DFT results

Compound	Symmetry	Theory	Formation energy from the elements [eV/atom]
LiAc4AgO8	Cmmm	r²SCAN	-2.9
Pd₅Sb₂Se₂	C2/m, #12	r²SCAN	-0.3
C₁₄H₁₆Cl₂N₄O₄	C2/c, #15	r2SCAN+rVV10	-0.3
Ag₂PbPdCl₈	P2/m, #10	r2SCAN+rVV10	-0.8